Simulation summary

According to PBEsol, Cu$_3$Si$_4$ [I4/mmm] (remark: doubtful: the cell is unstable against strain in DFT) has a second-order elastic constant C$_{11}$ of 128.3 GPa, a second-order elastic constant C$_{12}$ of 128.6 GPa, a second-order elastic constant C$_{13}$ of 79.92 GPa, a second-order elastic constant C$_{33}$ of 263.9 GPa and a second-order elastic constant C$_{44}$ of -17.85 GPa.
According to PET-OMat-S (machine-learned potential), Cs$_2$KCu$_3$As$_2$ [R$\bar{3}$m] has a second-order elastic constant C$_{11}$ of 27.99 GPa, a second-order elastic constant C$_{12}$ of 7.84 GPa, a second-order elastic constant C$_{13}$ of 15.72 GPa, a second-order elastic constant C$_{33}$ of 43.34 GPa, a second-order elastic constant C$_{44}$ of 4.46 GPa and a maximum phonon frequency at Γ (simulation cell) of 273.2 cm^-1.
At the MACE-MPA-0 (machine-learned potential) level, La$_3$FeBi [R3m] shows a second-order elastic constant C$_{11}$ of 64.51 GPa, a second-order elastic constant C$_{12}$ of 52.40 GPa, a second-order elastic constant C$_{13}$ of 28.70 GPa, a second-order elastic constant C$_{33}$ of 75.85 GPa and a second-order elastic constant C$_{44}$ of 8.97 GPa.
According to r2SCAN, Ra2LaBiO6 [R-3] (remark: doubtful: the cell is unstable against strain in DFT) has a second-order elastic constant C$_{11}$ of 89.36 GPa, a second-order elastic constant C$_{12}$ of 179.4 GPa, a second-order elastic constant C$_{13}$ of 80.40 GPa, a second-order elastic constant C$_{33}$ of 165.6 GPa and a second-order elastic constant C$_{44}$ of -8.26 GPa.
At the EAM (force field) level, TiTaCu$_2$ [P$\bar{6}$m2] shows a second-order elastic constant C$_{11}$ of 98.67 GPa, a second-order elastic constant C$_{12}$ of 173.7 GPa, a second-order elastic constant C$_{13}$ of 54.88 GPa, a second-order elastic constant C$_{33}$ of 205.5 GPa and a second-order elastic constant C$_{44}$ of 31.67 GPa.
At the PBEsol level, IrZnCuGa [F$\bar{4}$3m] (remark: doubtful: the cell is unstable against strain in DFT) shows a second-order elastic constant C$_{11}$ of 167.2 GPa, a second-order elastic constant C$_{12}$ of 191.7 GPa and a second-order elastic constant C$_{44}$ of 89.64 GPa.
According to PBEsol, Ti$_2$PdAg [Fm$\bar{3}$m] (remark: doubtful: the cell is unstable against strain in DFT) has a second-order elastic constant C$_{11}$ of 130.8 GPa, a second-order elastic constant C$_{12}$ of 150.8 GPa and a second-order elastic constant C$_{44}$ of 37.41 GPa.
At the SevenNet-0 (machine-learned potential) level, CaAgCl$_3$ [P$\bar{3}$1m] (remark: doubtful: it relaxed to a cell whose proportions differ from the given one's by over 8%) shows a second-order elastic constant C$_{11}$ of 32.66 GPa, a second-order elastic constant C$_{12}$ of 17.03 GPa, a second-order elastic constant C$_{13}$ of 3.05 GPa, a second-order elastic constant C$_{33}$ of 6.36 GPa and a second-order elastic constant C$_{44}$ of 0.26 GPa.
According to MACE-MPA-0 (machine-learned potential), Mn$_3$Al$_2$Sn [P$\bar{3}$m1] has a second-order elastic constant C$_{11}$ of 156.2 GPa, a second-order elastic constant C$_{12}$ of 69.93 GPa, a second-order elastic constant C$_{13}$ of 45.33 GPa, a second-order elastic constant C$_{33}$ of 157.2 GPa and a second-order elastic constant C$_{44}$ of 11.52 GPa.
According to PET-OMat-S (machine-learned potential), ScMoV$_4$ [F$\bar{4}$3m] has a second-order elastic constant C$_{11}$ of 132.4 GPa, a second-order elastic constant C$_{12}$ of 147.8 GPa and a second-order elastic constant C$_{44}$ of 13.15 GPa.
According to r2SCAN, K$_2$CdSnBi$_2$ [P3m1] has a second-order elastic constant C$_{11}$ of 39.24 GPa, a second-order elastic constant C$_{12}$ of 18.72 GPa, a second-order elastic constant C$_{13}$ of 8.26 GPa, a second-order elastic constant C$_{33}$ of 25.03 GPa and a second-order elastic constant C$_{44}$ of -0.72 GPa.
According to PET-MAD-S 1.6 (machine-learned potential), bismuth orthoniobate [I4$_1$/a] (remark: doubtful: the cell is unstable against strain in DFT) has a second-order elastic constant C$_{11}$ of 182.4 GPa, a second-order elastic constant C$_{12}$ of 121.0 GPa, a second-order elastic constant C$_{13}$ of 62.18 GPa, a second-order elastic constant C$_{33}$ of 156.6 GPa and a second-order elastic constant C$_{44}$ of 23.71 GPa.
At the PET-OMat-S (machine-learned potential) level, GaSb6P2As5 [R3m] shows a second-order elastic constant C$_{11}$ of 57.16 GPa, a second-order elastic constant C$_{12}$ of 73.14 GPa, a second-order elastic constant C$_{13}$ of 8.52 GPa, a second-order elastic constant C$_{33}$ of 29.14 GPa and a second-order elastic constant C$_{44}$ of 13.85 GPa.
At the PET-OMAD-S (machine-learned potential) level, CuMgPtSb [F$\bar{4}$3m] (remark: doubtful: the cell is unstable against strain in DFT) shows a second-order elastic constant C$_{11}$ of 84.19 GPa, a second-order elastic constant C$_{12}$ of 116.5 GPa and a second-order elastic constant C$_{44}$ of 20.92 GPa.
At the PBEsol level, PbBe$_4$SSe$_4$ [I$\bar{4}$m2] (remark: doubtful: the cell is unstable against strain in DFT) shows a second-order elastic constant C$_{11}$ of 122.7 GPa, a second-order elastic constant C$_{12}$ of 23.76 GPa, a second-order elastic constant C$_{13}$ of 51.64 GPa, a second-order elastic constant C$_{33}$ of 128.7 GPa and a second-order elastic constant C$_{44}$ of -844.9 GPa.
According to PBEsol, RbLiAg$_2$Te$_2$ [P$\bar{3}$m1] (remark: doubtful: the cell is unstable against strain in DFT) has a second-order elastic constant C$_{11}$ of 61.04 GPa, a second-order elastic constant C$_{12}$ of 31.67 GPa, a second-order elastic constant C$_{13}$ of 14.34 GPa, a second-order elastic constant C$_{33}$ of 42.68 GPa and a second-order elastic constant C$_{44}$ of -13.50 GPa.